Simulation summary

According to r²SCAN+rVV10, the reaction O-AlMe2* + H2 → O-AlHMe* + CH4 (co-reactant's ligand exchange; following O-H* + AlMe3 → O-AlMe2* + CH4; the grafted Al is bonded to one O and one OH of the surface) on low-cristobalite SiO2(101) carrying 4.9 single (Q³) SiOH groups per 100 Å² (1.63 nm² surface cell) (remark: charges from the smooth valence density) has an atoms-in-molecules (Bader) charge on the reacting aluminum in the activated complex of 2.37 e and an atoms-in-molecules (Bader) charge on the reacting carbon in the activated complex of -0.57 e.